{"compound": "single Ta adatom at a close-packed step of Al(100)", "method": "DFT (PBEsol)", "remark": "the same calculation in r2SCAN+rVV10 missed its lab check on metal adatoms; the adatom is metastable, as it's lower once it enters or rearranges the surface", "adsorption energy at the step's foot, from the free atom (negative if bound) [eV]": -6.399}
{"compound": "Si-centred dangling bond with O₂Si back-bonds near the interface of SiO2 grown on Si(110)", "system": "1.4 Å into the amorphous SiO2 from interface 1, total charge 0, reaction: among the atoms of Si• + H2S, a step that breaks S-H and forms Si-H", "method": "LC-ωPBE + transition-state theory with a kT/h prefactor", "remark": "one path at one site in one model; a more direct path may be much lower; the reactants have a lower arrangement; not checked against measurements", "log10 of the zero-point-corrected forward rate per second (at 125 °C)": 10.1, "log10 of the zero-point-corrected forward rate per second (at 400 °C)": 11.5}
{"compound": "the reaction WCl* → W* + Cl* on Si-terminated tetragonal WSi2(112) precovered with 12.1 Si per nm²", "system": "1.24 nm² cell", "method": "r2SCAN+rVV10//rev-vdW-DF2", "remark": "this method puts whole depositions too far uphill; the surface itself rearranges; the layer rearranges into a higher form than its reference, and a lower one may exist", "reaction energy (each species adsorbed separately) [eV]": -0.40}
{"compound": "pristine Ru(0001)", "system": "O atom (bonded to C; one of 3 alike) of intact adsorbed Cr(CO)6, areal coverage of 0.99 per square nanometer", "method": "RPBE ΔSCF on r2SCAN+rVV10 geometries", "remark": "not checked against measurements; at best metastable, as a reacted form is lower; a charge-transfer final state, so the main line may lie higher", "core-level O 1s binding-energy shift (relative to O bonded to C in gaseous Cr(CO)6, after adding the adsorbate-free surface's work function) [eV]": -2.10}
{"compound": "non-crystalline In-Ga oxide of metal composition In:Ga = 1:1", "system": "O atom (neighbours Ga at 1.93 Å (which has 4 O), In at 2.12 Å (4 O), In at 2.18 Å (5 O), In at 2.42 Å (6 O); 2.65 Å from the defect) at an O vacancy with one H 4.3 Å away (charge -1; as H on metal; the missing O was bonded to 1 In and 2 Ga; the metals nearest to the vacant site are Ga at 1.6 Å, Ga at 1.7 Å, In at 1.8 Å, Ga at 2.7 Å and Ga at 4.2 Å)", "method": "r2SCAN meta-GGA", "remark": "not checked against measurements; a learned potential made the glass; metals trap two of the electrons, and in HSE06 such forms are almost never as stable as charge +1; without the cell's charged background, about 0.2 eV higher per unit of positive charge; with the core hole its sign may differ", "initial-state O 1s binding-energy shift (relative to its element's mean in the defect-free film) [eV]": 0.64, "initial-state O 1s binding-energy shift (relative to the same atom without the defect) [eV]": 0.47}
{"compound": "an O vacancy in amorphous In-Sn-Zn oxide (In:Sn:Zn = 1:1:1)", "system": "mean over sites", "method": "DD-PBE0 + transition-state theory with r2SCAN prefactors", "remark": "a learned potential made the glass; not checked against measurements", "log10 of the lowest-barrier hop's rate per second (charge +2, the vacancy moves, at 100 °C)": 4.9, "log10 of the lowest-barrier hop's rate per second (charge +2, the vacancy moves, at 250 °C)": 7.2, "log10 of the lowest-barrier hop's rate per second (charge +2, the vacancy moves, at 400 °C)": 8.5}
{"compound": "isolated system of one neutral rhenium atom and one neutral iridium atom", "system": "lowest state found, classical two-body scattering using the repulsive portion of V(R), COM collision energy", "method": "scalar-relativistic r2SCAN", "remark": "not checked against measurements", "momentum-transfer cross section (at 100 eV) [Å²]": 5.16, "momentum-transfer cross section (at 300 eV) [Å²]": 3.58, "momentum-transfer cross section (at 1000 eV) [Å²]": 2.19, "momentum-transfer cross section (at 3000 eV) [Å²]": 1.30}
{"compound": "rutile SnO2", "space_group": "P42/mnm", "system": "Al on Sn's site next to Ta on Sn's site, charge +1, spin 1/2, about Cs symmetry, nucleus: Ta with 6 O at 1.92 to 2.06 Å, part of the defect, 4.7 Å from the atom with the most spin", "method": "PBEsol on HSE06 geometries", "remark": "transition-metal guests' couplings missed their lab check; the PAW potential made test molecules' isotropic parts too large; the isotropic part lacks core polarization", "isotropic ¹⁸¹Ta hyperfine coupling a [MHz]": -1.86}
{"compound": "amorphous Hf2Si2O5N2", "system": "reaction Hf-N + HCl → Hf-Cl + H-N of one molecule with one Hf-N bond, lowest found in a search over such bonds", "method": "r2SCAN+rVV10", "remark": "this method missed its lab check on reaction energies; a learned potential made the glass; the search is unsure in glasses with a metal; the attacked bond doesn't fully break", "reaction energy (from the free gas and the empty glass, negative if favourable) [eV]": -1.49}
{"compound": "Y interstitial in a-AlN", "system": "+1 charge state, average over supercells", "method": "r2SCAN meta-GGA", "remark": "not checked against measurements; a learned potential made the glass; a lower path may be missing", "barrier to migrate 10 Å from its lowest site [eV]": 4.43}
{"compound": "the reaction SiH3Cl* → SiH2Cl* + H* on Si-terminated C54-TiSi2(111) precovered with 10.3 CH3 per nm²", "system": "1.36 nm² cell", "method": "harmonic transition-state theory on RPBE//rev-vdW-DF2", "remark": "the layer has a lower arrangement that the search missed; the surface itself rearranges; counts from the reactant's rearranged layer; the top may be too high, as its layer is in a higher form than the reactant's; may include a further rebuilding of the surface; the barrier may be too low, as DFT didn't follow the whole path", "log10 of the reaction probability per collision from the gas (300 °C, if the layer doesn't block it)": -32.3}
{"compound": "originally adsorbate-free β-Si3N4(10-10) with 4.5 × 10¹⁴ N atoms/cm² each replaced by 3 Br", "system": "cell area 1.32 nm²", "method": "r2SCAN+rVV10", "remark": "a rebuilt layer, which a real surface needn't reach", "mean Bader charge before the modification (lifted surface Si bonded to 2 Br of the added atoms) [e]": 3.14, "mean Bader charge after the modification (lifted surface Si bonded to 2 Br of the added atoms) [e]": 2.99, "mean length of the intact back bonds to N before the modification (lifted surface Si bonded to 2 Br of the added atoms) [Å]": 1.728, "mean length of the intact back bonds to N after the modification (lifted surface Si bonded to 2 Br of the added atoms) [Å]": 1.747}